Simulation summary

| Compound | Theory | v_L (polycrystal) [km s⁻¹] | v_t (polycrystal) [km s⁻¹] | Debye temperature from elastic constants [K] | measured |
|---|---|---|---|---|---|
| antifluorite magnesium stannide | r2SCAN | 5.111 | 3.143 | 349.3 | Debye temperature 240 K (300 K) |
| alpha′-Ag3In | PBE | 3.338 | 1.466 | 184.7 | - |